HSE06 gives a neutral Ni interstitial in SrIrNiZn (space group R3m) (32-atom cell, from the pure elements) (remark: doubtful: it includes the strain energy of another functional's geometry) a defect formation energy of 1.3 eV.